{"compound": "SnS-type phase of monolayer SnS", "system": "at -2% biaxial strain, uniform polarization reversal at fixed lattice", "method": "HSE06 on r²SCAN+rVV10 geometries", "remark": "not checked against measurements; not at this method's own saddle", "activation barrier for polarization switching [meV per 4-atom cell]": 61.27}
{"compound": "monolayer of GeSe isostructural with SnS", "system": "at +2% strain along the zigzag axis with the other axis held, uniform polarization reversal at fixed lattice", "method": "r²SCAN+rVV10", "remark": "not checked against measurements", "activation barrier for polarization switching [meV per 4-atom cell]": 373.05}